Simulation summary

We ran DFT (LDA) on BaCaSr4In2O2 (I4/mmm, tetragonal) (remark: doubtful: the cell and its end members may not have kept one structure) and found that its excess enthalpy over a mechanical mixture of P4/mmm BaSr2InO and P4/mmm CaSr2InO is 13.70 meV atom⁻¹.